OH-terminated amorphous SiO$_{2}$ (4.1 OH nm⁻²), band of the antisymmetric deformation of CH3 bonded to C (mixed with the scissor of CH2 bonded to C and N; 5 modes per cell) at the reacting site after the step O-H* + SiMe3(NEt2) → O-SiMe2(NEt2)* + CH4, 1.5 nm² surface cell by r²SCAN+rVV10 (remark: such values missed their lab check in r2SCAN+rVV10; one small patch, and a learned potential made the glass; the product may have lower forms) => harmonic wavenumber of the band's lowest mode 1467 cm-1, harmonic wavenumber of the band's highest mode 1499 cm-1
monoclinic zirconium oxide [P2$_{1}$/c, #14], Pt-for-Zr substitution (Pt$_\text{Zr}$), charge +1, spin 1/2, about C1 symmetry, nucleus: Pt with 6 O at 1.93 to 2.10 Å, part of the defect, 1.93 Å from the atom with the most spin by r²SCAN on HSE06 geometries (remark: transition-metal guests' couplings missed their lab check; the orbital term is left out, and may be large; in a test radical the isotropic part was over 25% off the all-electron value) => axial ¹⁹⁵Pt hyperfine coupling b (A∥ = a + 2b) -137 MHz
amorphous oxide of In and Ga in the atomic ratio 1:5, O atom (bonded to 3 Ga; 2.45 Å from the defect) at an O vacancy with two H 4.2 and 7.2 Å away (charge +2; as one H on metal and a hydroxyl; the missing O was bonded to 3 Ga; the metals nearest to the vacant site are Ga at 1.9 Å, Ga at 2.2 Å, Ga at 2.3 Å, Ga at 3.0 Å and Ga at 3.0 Å) by HSE06 on r²SCAN geometries (remark: such values missed their lab check; a learned potential made the glass) => quadrupole coupling C_Q of ¹⁷O 4.94 MHz
bare β-Si3N4(0001), surface Si atom (bonded to 3 N, and to Cl of the adsorbate; 0.3 Å below the adsorbate-free surface's top heavy atom; Si-N 1.61 to 1.75 Å, Si-adsorbate Cl 2.24 Å; one of 2 alike) beside intact adsorbed TaCl5, coverage 0.67 per nm² by r²SCAN on r²SCAN+rVV10 geometries (remark: the surface is metastable, as it has a lower form; partly dissociated, with a bond stretched by over 18%) => Bader charge of Si (ground state) 3.00 e, Bader charge of Si (with the core hole, counting its charge) 2.81 e, range of the initial-state Si 2p3/2 shifts over the like atoms (highest less lowest) 0.32 eV
α-In$_{2}$Se$_{3}$-type monolayer of Ga$_{2}$Se$_{2}$Te (Se-Ga-Se-Ga-Te from the bottom), uniform switching at fixed lattice from fourfold-below, sixfold-above, s = path length summed over all atoms, polar form having its fourfold metal below by r²SCAN+rVV10 (remark: not checked against measurements; the gap closes away from the polar form, so it's sensitive to the k-mesh) => energy relative to the start at s = 4.71 Å 22.9 meV per 5-atom cell
zinc-blende ZnSe [F-43m, #216], Ga-for-Zn substitution (Ga$_\text{Zn}$), 1×10²⁰ cm⁻³ of defects in the +1 charge state, neglecting phonon-carrier scattering by r²SCAN + T-matrix and Boltzmann transport (remark: this method missed its lab check on dopants that give free carriers; the defect's scattering is probably a little low) => lattice thermal conductivity at 300 K (with only the defect's force-constant change) 17.0 W/(m K)
Ru-Ti compound RuTi [Pm-3m, #221], Ni diffusion via vacancies, replacing titanium, with a titanium-site vacancy as its partner by optB86b-vdW on r²SCAN geometries (remark: not checked against measurements; an upper bound; activation energies built on it missed their lab check) => migration barrier (in all three dimensions) 2.58 eV, top of the highest hop in which the guest moves (above the lowest guest-vacancy pair) 2.17 eV
amorphous mixed oxide of indium, gallium and zinc in the atomic proportions 2:3:1, O atom (bonded to 1 In and 2 Ga; 2.77 Å from the defect) at an O vacancy with one H 6.0 Å away (charge -1; as H on metal; the missing O was bonded to 1 In and 2 Ga; the metals nearest to the vacant site are In at 2.0 Å, Zn at 2.3 Å, Ga at 2.5 Å, Ga at 3.0 Å and In at 3.1 Å) by HSE06 on r²SCAN geometries (remark: such values missed their lab check; a learned potential made the glass; it may ionize in a larger cell; metals trap two of the electrons, and in HSE06 such forms are almost never as stable as charge +1) => quadrupole coupling C_Q of ¹⁷O 5.28 MHz
diamond-cubic germanium, substitutional Pt impurity (Pt$_\text{Ge}$), at the measured lattice, charge +1, spin 1/2, about C3v symmetry, nucleus: Ge with 4 Ge at 2.44 to 2.46 Å, 4.05 Å from the atom with the most spin, mean of 3 alike by HSE06 hybrid DFT (remark: sensitive to the k-mesh; rough, as it's sensitive to the k-mesh; the isotropic part lacks core polarization) => principal ⁷³Ge hyperfine value (smallest in size) -17.6 MHz, principal ⁷³Ge hyperfine value (middle in size) -18.1 MHz, principal ⁷³Ge hyperfine value (largest in size) -23.8 MHz
oxygen vacancy in amorphous indium–tungsten–zinc oxide (In:W:Zn atomic ratio 3:1:2), averaged over sites by HSE06 (relaxed in HSE06) (remark: a learned potential made the glass; not checked against measurements; the RPA puts such levels lower in energy; single trapped electrons weren't searched, and may be lower in hybrids; some of its traps are shallow in r2SCAN, and may ionise in a larger cell; at some sites another trap is over 1 eV lower) => transition level below conduction band (+2/0) 0.26 eV, transition level below conduction band (+2/0, after any downhill hop at each charge) 0.19 eV
beta-gallia [C2/m, #12], C-Ge pair (C$_\text{O}$–Ge$_\text{Ga}$), charge 0, spin 1/2, on the Ga site with 4 O at a mean 1.84 Å and the O site with 3 Ga at a mean 1.87 Å, about C1 symmetry, nucleus: O with 3 Ga at 1.85 to 1.94 Å, 2.75 Å from the atom with the most spin by r²SCAN on HSE06 geometries => quadrupole coupling eQVzz/h of ¹⁷O 6.23 MHz, net spin on the atom (in its Voronoi cell) 0.053 electrons
amorphous oxide of Ga and Zn in the atomic ratio 1:2, Zn atom (bonded to 4 O; 3.91 Å from the defect) (the lower in coupling of 2 such) at an O vacancy (charge +2; the missing O was bonded to 1 Ga and 3 Zn; nearest metals Ga at 2.1 Å, Zn at 2.3 Å, Zn at 2.4 Å, Zn at 2.5 Å and Zn at 3.2 Å) by LAK on r²SCAN geometries (remark: such values missed their lab check; a learned potential made the glass) => quadrupole coupling C_Q of ⁶⁷Zn -9.3 MHz
Ag in place of Ti at the (113) twin boundary in C54-phase TiSi$_{2}$, solute density 1.4 per nm², axis labels chosen so that a < b < c by LAK + Landauer transport (remark: the same calculation in r2SCAN missed its lab check on pure metals' clean boundaries; may not be converged) => specific resistance added to the clean boundary's 0.32 fΩ m², specific resistance 1.98 fΩ m², mean electron reflection probability 54.4 %, Landauer conductance per area 0.2753 ×10¹⁵ S/m²
AlN(10-10) with coadsorbed NH$_{2}$ and H, one on each first-layer Al and N atom, respectively, surface N atom (bonded to 2 H and Al, and to B of the adsorbate; donating 2 H bonds to N; 0.1 Å above the adsorbate-free surface's top heavy atom) beside intact adsorbed BCl3, 1.08 nm⁻² coverage by r²SCAN+rVV10 => bond length N-H 1.03 Å, bond length N-Al 1.95 Å, bond length N-B (to the adsorbate) 1.58 Å, shortest hydrogen-bond length from H to its acceptor (donated to N) 2.25 Å
Cu2Al3 [P-3m1], free-standing 1.84 nm thick (10-10) film, 16 atomic layers, both faces Al-terminated by RPBE on rescaled r²SCAN geometries (remark: this method missed its lab check on elements' work functions) => work function 4.26 eV
CoCl$_{2}$(10-14), ligand transfer Cl* + CF3COOH → CF3COO* + HCl, which hands CF3COO to a top Co atom (originally bonded to 5 Cl), 1.49 nm² supercell by r²SCAN+rVV10 => length of the new O-Co bond in the product 1.93 Å
otherwise hydrogen-terminated Si(001)-2×1 surface, reaction GeCl3* + H* → GeCl2* + HCl(g) (elimination from an adsorbed fragment; the group's Cl leaves with the other site's H) at the two atoms of one dimer (Si-GeCl3 and Si-H), cell area 2.36 nm² by transition-state theory on rev-vdW-DF2//r²SCAN+rVV10 (remark: not checked against measurements; the products lie above the transition state; the saddle may be that of another motion) => log10 of the rate constant of crossing the barrier in s⁻¹ (400 °C) -3.8, log10 of the rate constant of crossing the barrier in s⁻¹ (600 °C) 0.3, log10 of the rate constant of crossing the barrier in s⁻¹ (800 °C) 2.9, log10 of the rate constant of crossing the barrier in s⁻¹ (1000 °C) 4.7
BAs [F-43m], cleavage on the (111) plane, cut between atomic planes 2.07 Å apart, with B outermost on one side and As on the other by r2SCAN meta-GGA (remark: not checked against measurements) => peak traction (in rigid separation) 31.8 GPa, opening at the peak traction 0.54 Å
gaseous Nb(SiMe3)F4⁻, doublet, anion of: tetrafluoro(trimethylsilyl)niobium by ωB97X-D3(BJ) => zero-point energy 3.234 eV
Fe$_{3}$(CO)$_{9}$S$_{2}$ in solid form, P-1 molecular crystal with 2 formula units in the primitive unit cell by rev-vdW-DF2 => density 2.251 g/cm³, lowest optical phonon wavenumber at Γ 28 cm-1
fluorinated wurtzite ZnO(10-10) slab, 11.9 F per nm², F atom (bonded to 2 Zn of the surface) of reacted ClF3 (split into ClF2 (on O and Zn) and F (on Zn)), 0.75 nm⁻² coverage by r²SCAN+rVV10 (remark: the surface is metastable, as it has a lower form; other products may be lower) => shortest bond length F-Zn (to the surface) 1.99 Å, longest bond length F-Zn (to the surface) 2.11 Å, height above the adsorbate-free surface's top heavy atom -0.8 Å
ordered Mg$_{0.5}$Zn$_{0.5}$Se [P-4m2, #115], Sb-for-Zn substitution (Sb$_\text{Zn}$), atomically ordered alloy by DD-RSH-CAM => emission width at 300 K (hole capture at charge 0) 0.49 eV
amorphous mixed oxide of indium, gallium and zinc in the atomic proportions 3:2:1, O atom (bonded to 2 In, 1 Ga and 1 Zn at 1.83 to 2.23 Å), defect-free, melt-quenched sample 7 by LAK on r²SCAN geometries (remark: such values missed their lab check; a learned potential made the glass; the sign means little, as η is near 1) => quadrupole coupling C_Q of ¹⁷O 2.19 MHz
tungsten substituting for cobalt at the coincidence interface between Si-terminated CoSi$_{2}$(111) and N-terminated WC-type TaN(0001), Γ = 1/0.86 atoms/nm², 7:12 interface supercell, twisted by 10.9°, TaN lattice strained -2.2% and -2.2% by r2SCAN meta-GGA (remark: this method missed its lab check; an idealized interface, with no sites tried inside the TaN; a lower structure may exist; the clean interface may be only metastable; the conductor would break within itself first; the fracture surfaces are metastable) => Rice-Wang change in the work of separation per solute atom (negative if embrittling) (solute on the TaN fracture surface) 0.37 eV, change in the work of separation per area (solute on the TaN fracture surface) 0.07 J/m²